DFT results

ordered Sr0.5Ca0.5As2 [C2/m]; PBEsol; calculated band gap 0.00 eV
C22H12S2 [P21], at 6 GPa; r2SCAN+D3(BJ); calculated band gap 1.11 eV